Computed values

crystal & case & functional & remark & result \\
\hline
Si substituting for Al at the Σ9 (221)[1-10] symmetric tilt grain boundary in CsCl-type NiAl & substituting on the most compressed Al site, one solute atom per 0.74 nm² & r2SCAN & not checked against measurements & segregation energy from a substitutional site in bulk NiAl (negative if bound) 0.08 eV \\
Al substituting for Ni at the metastable form of the coincidence interface of NiAl(110) with N-terminated wurtzite AlN(000-1) & one antisite atom per 0.93 nm², matched at 8:11 surface cells, rotated by 12.4°, AlN strained by 3.7% and -2.7% & RPBE & not checked against measurements; an idealized interface, with no sites tried inside the AlN; the clean interface may be only metastable & segregation energy from a substitutional site in bulk NiAl (negative if bound) (most stable site) -2.38 eV \\
Cu substituting for Al at the coincidence interface of NiAl(110) with O-terminated α-quartz SiO2(0001) & substituting on the most open Al site, one solute atom per 1.74 nm², matched at 15:8 surface cells, rotated by 30°, SiO2 strained by 2.9% and 0.8% & r2SCAN & not checked against measurements; an idealized interface, with no sites tried inside the SiO2; the partner has distorted & segregation energy from a substitutional site in bulk NiAl (negative if bound) 0.22 eV \\
P substituting for Ni at the coincidence interface of NiAl(110) with bcc Ta(110) & one solute atom per 0.70 nm², matched at 2:3 surface cells, rotated by 0°, Ta strained by 0.1% and 0.1% & RPBE & not checked against measurements; an idealized interface, with no sites tried inside the Ta; the solute relaxes over 1 Å off that site & segregation energy from a substitutional site in bulk NiAl (negative if bound) (most stable site) -2.09 eV \\
Si-for-Al substitution at the CSL interface of NiAl(110) and WC-type TaN(0001) (Ta-terminated) & substituting on the most compressed Al site, one solute atom per 1.51 nm², matched at 13:20 surface cells, rotated by 16.1°, TaN strained by 1.5% and -0.6% & r2SCAN & not checked against measurements; an idealized interface, with no sites tried inside the TaN & segregation energy from a substitutional site in bulk NiAl (negative if bound) -0.79 eV \\
substitutional Ni on the Al site at the NiAl(110)/Ru(0001) coincidence interface & substituting on the most compressed Al site, one antisite atom per 0.93 nm², matched at 8:15 surface cells, rotated by 30°, Ru strained by -0.2% and -2.2% & r2SCAN & not checked against measurements; an idealized interface, with no sites tried inside the Ru & segregation energy from a substitutional site in bulk NiAl (negative if bound) -0.05 eV \\